DFT results

At the RPBE//rev-vdW-DF2 level, the reaction CC(O)O* → CO2* + C* on Mo(110) shows a reaction barrier measured from the adsorbed reactant of 0.83 eV.
According to rev-vdW-DF2, the reaction Ru(chd)(CO)* → Ru(CO)* + chd* on Ru/Si-terminated CsCl-type RuSi(110) (chd: 1,3-cyclohexadiene) (remark: this method missed its lab check; the path may rise further; only an estimate, as no saddle converged) has a reaction barrier measured from the adsorbed reactant of 1.61 eV.
At the RPBE//rev-vdW-DF2 level, CH$_3$N* → CH$_3$* + N* on Ir(111) shows a reaction barrier measured from the adsorbed reactant of 1.82 eV.
According to rev-vdW-DF2, dissociation of adsorbed COOH into CO$_2$* and H* on Si-terminated t-MoSi$_2$(112) (tetragonal) (remark: this method missed its lab check) has a reaction barrier measured from the adsorbed reactant of 0.18 eV.
At the RPBE//rev-vdW-DF2 level, the reaction Ti(N(CH3)2)3(Cp)* → Ti(CH3NCH2)(N(CH3)2)2(Cp)* + H* on Si-terminated TiSi(210) (axes b < c < a) (remark: the reactant is unbound in this method, so this means little) shows a reaction barrier measured from the adsorbed reactant of 1.25 eV.
At the RPBE//rev-vdW-DF2 level, the reaction Ru(C2H5)Cp(CO)* → Ru(C2H5)(Cp)* + CO* on Ru(0001) shows a reaction barrier measured from the adsorbed reactant of 0.02 eV.
At the optB88-vdW//rev-vdW-DF2 level, the decomposition of surface-bound H$_2$ to 2 surface-bound hydrogen atoms on Rh(111) already carrying 13.9 H per nm² (1.01 nm² cell) (remark: the same calculation in rev-vdW-DF2 missed its lab check on clean surfaces' barriers; the saddle is mainly another motion than the bond's breaking) shows a reaction barrier measured from the adsorbed reactant of 0.00 eV, a reverse activation barrier from the separately adsorbed products of 0.71 eV, a transition-state energy referenced to the vapour-phase reactant of -0.10 eV and a difference in gas-referenced transition-state energy between the covered and clean surfaces (covered − clean) of 0.25 eV.
According to rev-vdW-DF2, the reaction star-C4* → CCC* + C* on Al/Ir-terminated IrAl(110) (star-C4: three bare carbon atoms around a fourth) (remark: this method missed its lab check) has a reaction barrier measured from the adsorbed reactant of 0.74 eV.
According to optB88-vdW//rev-vdW-DF2, the reaction RuCp2* → Ru(cyclo[CCHCHCHCH])(Cp)* + H* on Al-terminated RuAl(100) precovered with 22.3 Ru per nm² (1.61 nm² cell) (remark: the same calculation in rev-vdW-DF2 missed its lab check on clean surfaces' barriers; it may split as it lands; the barrier may be far too high, as the path may not begin at the reactant's lowest pose; the program warned about an electronic state; the search may have missed a lower arrangement of the layer) has a reaction barrier measured from the adsorbed reactant of 1.38 eV.
At the rev-vdW-DF2 level, the elementary step SiH$_3$Cl* → SiH$_3$* + Cl* on the Si-terminated (111) surface of CoSi$_2$ at a preadsorbed Si coverage of 16.1 nm⁻² (1.12 nm² cell) (remark: this method missed its lab check on clean surfaces' barriers) shows a reaction barrier measured from the adsorbed reactant of 0.81 eV, a reverse activation barrier from the separately adsorbed products of 1.76 eV, a transition-state energy referenced to the vapour-phase reactant of 0.54 eV and a difference in gas-referenced transition-state energy between the covered and clean surfaces (covered − clean) of 0.08 eV.
According to r2SCAN+rVV10//rev-vdW-DF2, the decomposition of Pt(CH$_2$)* to Pt* + CH$_2$* over silicon-terminated PtSi(011) (indexed with b < a < c) (remark: the same calculation in rev-vdW-DF2 missed its lab check; the saddle has no imaginary mode on a rigid slab) has a reaction barrier measured from the adsorbed reactant of 0.50 eV.
According to rev-vdW-DF2, cyclo[C(CH$_2$CH$_3$)(SiI)CHCHCHCH](ad) → C2H5C5H4(ad) + SiI(ad) on NiSi(111) (Ni/Si termination) (remark: this method missed its lab check) has a reaction barrier measured from the adsorbed reactant of 0.73 eV.